Simulation summary

When C migration by the interstitial mechanism in Mo (space group Im-3m) (at the highest saddle for diffusion in three dimensions, C next to 4 Mo) is calculated with r2SCAN, the shortest C-Mo interatomic distance is 1.99 Å, the distance between the C atom and the closest Mo site of the perfect lattice is 1.76 Å and the carbon hopping distance is 1.58 Å.